formula  case  functional  remark  result
reaction Ru(acac)3* → Ru(CH₃C(O)CHC(CH₂)O)(acac)2* + H* on Ru(0001) predosed with 5.0 CH₃ per nm²  1.59 nm² cell, acac: acetylacetonate  harmonic transition-state theory on rev-vdW-DF2  this method missed its lab check on clean surfaces' barriers; any barrier to entering the layer is left out; may be too fast, as any rise to the separated fragments isn't counted  log10 of the probability of reaction per impinging gas molecule at 300 °C, provided the layer does not block it -1.3
reaction MoO2(acac)2* → MoO2(acac)* + acac* on Mo(110) precovered with 4.6 H per nm²  1.75 nm² cell, acac: acetylacetonate  harmonic transition-state theory on r2SCAN+rVV10//rev-vdW-DF2  the same calculation in rev-vdW-DF2 missed its lab check on clean surfaces' barriers; the barrier may be too high, as the path starts above the reactants' lowest state; only an estimate, as no saddle converged; may be too fast, as any rise to the separated fragments isn't counted; further bonds break past the saddle  log10 of the probability of reaction per impinging gas molecule at 300 °C, provided the layer does not block it 0.0
dissociation of adsorbed H₂ into 2 adsorbed H on Si-terminated CoSi₂(111) precovered with Cl at 9.9 atoms/nm²  in-plane cell area 1.12 nm²  harmonic transition-state theory on rev-vdW-DF2  this method missed its lab check on clean surfaces' barriers; the layer has a lower arrangement that the search missed; the barrier may be too high, as the path starts above the reactants' lowest state; the surface itself rearranges; counts from the reactant's rearranged layer; the top may be too high, as its layer is in a higher form than the reactant's; may include a further rebuilding of the surface; DFT didn't follow the whole path  log10 of the probability of reaction per impinging gas molecule at 300 °C, provided the layer does not block it -14.3
dissociation of adsorbed H₂O₂ into adsorbed OOH and H on Cl-precovered Rh(111) (6.0 Cl atoms per nm²)  in-plane cell area 1.01 nm²  harmonic transition-state theory on RPBE//rev-vdW-DF2  any barrier to entering the layer is left out  log10 of the probability of reaction per impinging gas molecule at 300 °C, provided the layer does not block it -9.6
TiF₄* → TiF₃* + F* on the Al-terminated Al₃Ti(110) surface with 5.7 C₂H₅/nm² preadsorbed  in-plane cell area 1.4 nm²  harmonic transition-state theory on r2SCAN+rVV10//rev-vdW-DF2  the same calculation in rev-vdW-DF2 missed its lab check on clean surfaces' barriers; the barrier may be too high, as the path starts above the reactants' lowest state; the saddle has no imaginary mode on a rigid slab; the layer rearranges into a higher form than its reference, and a lower one may exist; any barrier to entering the layer is left out; may be too fast, as any rise to the separated fragments isn't counted  log10 of the probability of reaction per impinging gas molecule at 300 °C, provided the layer does not block it -1.7
reaction Mo((CH3)3CN)2(N(CH3)2)2* → Mo(CH3C(CH2)(CH3)N)((CH3)3CN)(N(CH3)2)2* + H* on Si-terminated tetragonal MoSi2(112) precovered with 3.6 I per nm²  in-plane cell area 1.65 nm²  harmonic transition-state theory on RPBE//rev-vdW-DF2  the barrier may be too high, as the path starts above the reactants' lowest state; any barrier to entering the layer is left out; may be too fast, as any rise to the separated fragments isn't counted  log10 of the probability of reaction per impinging gas molecule at 300 °C, provided the layer does not block it -45.9
H₂O₂* dissociation into OOH* + H* on the Ir(111) surface at an acac coverage of 3.1 nm⁻²  1.61 nm² cell, acac: acetylacetonate  harmonic transition-state theory on r2SCAN+rVV10//rev-vdW-DF2  the same calculation in rev-vdW-DF2 missed its lab check on clean surfaces' barriers; the layer has a lower arrangement that the search missed; the search may have missed a lower arrangement of the layer; any barrier to entering the layer is left out  log10 of the probability of reaction per impinging gas molecule at 300 °C, provided the layer does not block it -2.1
reaction Ni(tmeda)Cl2* → Ni(CH3N(CH2)CH2CH2N(CH3)CH3)Cl2* + H* on Ni/Si-terminated NiSi(111) precovered with 3.9 I per nm²  1.54 nm² cell, tmeda: tetramethylethylenediamine  harmonic transition-state theory on rev-vdW-DF2  this method missed its lab check on clean surfaces' barriers; the barrier may be too high, as the path starts above the reactants' lowest state; the barrier may be too low, as DFT didn't follow the whole path; any barrier to entering the layer is left out; may be too fast, as any rise to the separated fragments isn't counted  log10 of the probability of reaction per impinging gas molecule at 300 °C, provided the layer does not block it -5.7
Ni(PF₃)₄* → Ni(PF₃)₃* + PF₃* step on the Ni-terminated (100) facet of δ-Ni₂Si, indexed with b < a < c  -  harmonic transition-state theory on optB88-vdW//rev-vdW-DF2  the same calculation in rev-vdW-DF2 missed its lab check on barriers; the barrier may be too low, as DFT didn't follow the whole path; no saddle, as the path falls straight to the products; a reactant or product has no intact minimum  log10 of the reaction probability per gas-surface collision at 300 °C -0.2
reaction Ru(C6H6)(chd)* → Ru(C6H6)* + chd* on Al-terminated RuAl(100) precovered with 1.9 CH3CH(CH2)CH3 per nm²  1.61 nm² cell, chd: 1,3-cyclohexadiene  harmonic transition-state theory on RPBE//rev-vdW-DF2  no saddle, and the path may rise further; may be too fast, as any rise to the separated fragments isn't counted  log10 of the probability of reaction per impinging gas molecule at 300 °C, provided the layer does not block it -42.6